Calculated properties

When Al3InP2SbAs (No. 38) (at 3 GPa) is calculated with HISS+SOC, the theoretical direct gap E_g,dir is 0.937 eV.

When Cu3AuPd2 (No. 123) is calculated with SCAN, the electronic density of states near the Fermi level (within about 0.2 eV) is 0.249 states/eV per atom.

When Ga2CaS2Te2 (No. 5) is calculated with HISS (remark: without LO-TO splitting), the highest Γ-point phonon frequency is 371 cm-1.

We ran r2SCAN on CuAlSn2O6 (R3) (at 8 GPa) (remark: without LO-TO splitting) and found that its highest Γ-point phonon frequency is 717 cm-1.

When LiRbSe (No. 187) is calculated with PET-OMat-S+D3(BJ) (machine-learned potential), the single-crystal elastic constant C44 is 13.28 GPa, the ν (Hill average) is 0.230, the aggregate compressional wave velocity V_P is 3.584 km s⁻¹, the transverse acoustic velocity v_T in polycrystalline form is 2.124 km s⁻¹ and the Debye temperature from elastic constants is 233.1 K.

We ran r2SCAN on TiZrNa2RbCsO6 (No. 38) and found that its ε_s is 10.

When NbHfN2 (No. 25) is calculated with HSE06, the electronic density of states near the Fermi level (within about 0.2 eV) is 0.433 states/eV per atom and the average Fermi velocity is 3.898 10⁵ m/s.

When Li2ZnCl2Br2 (Cmmm) is calculated with PET-MAD-S 1.6 (machine-learned potential), the isotropic shear modulus μ (Hill approximation) is 14.81 GPa, the E_Hill is 37.56 GPa, the ν (Hill average) is 0.268, the aggregate compressional wave velocity V_P is 3.644 km s⁻¹, the transverse acoustic velocity v_T in polycrystalline form is 2.053 km s⁻¹ and the Debye temperature from elastic constants is 246.8 K.

When NiMnSe2 (No. 115) is calculated with rVV10, the minimum optical phonon frequency ω_min at the Γ point (imaginary modes negative) is 119.3 cm-1.

We ran r2SCAN on AlRuZr (No. 63) and found that its total EPC strength λ is 0.569 and its electron mean free path (EMFP) at 300 K is 5.185 nm.

We ran PBEsol on ordered Sn0.25Ge0.75 (No. 160) (+1% biaxial strain in the (0001) plane) and found that its electronic density of states near the Fermi level (within about 0.2 eV) is 0.074 states/eV per atom, its strain energy is 2.078 meV atom⁻¹ and its mean biaxial stress (tension positive) is 1.262 GPa.

When VCs2F4 (No. 139) is calculated with LDA, the highest spin moment of any atom is 2.580 μB.

We ran r2SCAN+D3(BJ) on Bi2Li2O2SSe (No. 99) and found that its density ρ is 7.125 g/cm³, its average nearest-neighbor distance ⟨d_NN⟩ is 2.373 Å, its length of lattice vector a is 3.919 Å, its c lattice constant is 8.725 Å and its average nearest-neighbor distance at the 8-coordinate Li site is 2.616 Å.

We ran optPBE-vdW on 1T-PdSe2 (at 2 GPa) and found that its electronic density of states near the Fermi level (within about 0.2 eV) is 0.428 states/eV per atom and its average Fermi velocity is 5.475 10⁵ m/s.

We ran PET-OMat-S (machine-learned potential) on C2GeSi7 (Imm2) and found that its formation energy is 0.3 eV/atom.

When β-GaS (+1% uniaxial strain along [11-20]) is calculated with DD-PBE0, the theoretical energy band gap is 2.5 eV. As measured, unstrained GaS (P63/mmc) has a band gap of 2.5 eV.

When LT-PtTiGe (+2% uniaxial strain along [111]) is calculated with PET-MAD-S 1.6+D3(BJ) (machine-learned potential), the strain energy is 4.396 meV atom⁻¹ and the applied uniaxial stress (σ > 0 for tension) is 4.062 GPa.

We ran HSEsol on Si7C (No. 38) (+3.38% shear strain between [100] and [001]) and found that its strain energy is 5.394 meV atom⁻¹ and its shear stress τ is 2.999 GPa.

When AgIrY2C (No. 123) is calculated with PET-OMat-S (machine-learned potential), the bulk modulus is 113 GPa.

When InOF (No. 14) is calculated with LDA (remark: doubtful: it includes the strain energy of another functional's geometry), the formation energy is -2.3 eV/atom.

We ran vdW-DF3-opt2 on HgCu2GeSe2Te2 (No. 42) (+0.8% biaxial strain in the (010) plane) and found that its electronic density of states near the Fermi level (within about 0.2 eV) is 0.119 states/eV per atom.

We ran rev-vdW-DF2 on InNaRb2Br4 (No. 10) (remark: doubtful) and found that its hole effective mass (harmonic mean over directions) is 1.399 m_e.

When In3AlO6 (R3) is calculated with MACE-MPA-0 (machine-learned potential) (remark: without LO-TO splitting), the highest Γ-point phonon frequency is 607 cm-1.

We ran AM05 on RhAg5 (P4/mmm) and found that its electronic density of states near the Fermi level (within about 0.2 eV) is 0.712 states/eV per atom, its spin polarization around the Fermi energy is -25.93 % and its highest spin moment of any atom is 0.490 μB.

When K2CdTiO4 (I-4) is calculated with QSGW, the theoretical energy band gap is 6.2 eV.

When MgAl2Se4 (P-42m) is calculated with LDA, the average electron effective mass is 0.23 m_e.

When NiPd2RuGe2 (No. 115) is calculated with r2SCAN, the electronic density of states near the Fermi level (within about 0.2 eV) is 0.735 states/eV per atom.

We ran r2SCAN on ordered Si0.5Ge0.125Sn0.375 (No. 8) (-3% uniaxial strain along [100]) and found that its strain energy is 8.666 meV atom⁻¹ and its applied uniaxial stress (σ > 0 for tension) is -3.665 GPa.

We ran HSE06 on BaH2CdO2Cl2 (No. 156) and found that its density ρ is 4.036 g/cm³, its average nearest-neighbor distance ⟨d_NN⟩ is 1.800 Å, its length of lattice vector a is 4.088 Å, its c lattice constant is 10.08 Å and its average nearest-neighbor distance at the 3-coordinate Ba site is 2.529 Å.

When InAl2NAs2 (Imm2) (-2.25% biaxial strain in the (100) plane) is calculated with r2SCAN, the volume is 19 Å3/atom.

When BiY2KO6 (No. 146) (at 8 GPa) is calculated with r2SCAN, the minimum optical phonon frequency ω_min at the Γ point (imaginary modes negative) is 113.2 cm-1, the ε_∞ (isotropic average) is 3.962, the long-wavelength refractive index n_∞ averaged over polarisation directions is 1.990 and the n_e − n_o is -0.066.

When Zn2HgSe2Te (Cm) is calculated with HSE06, the formation energy is -0.6 eV/atom.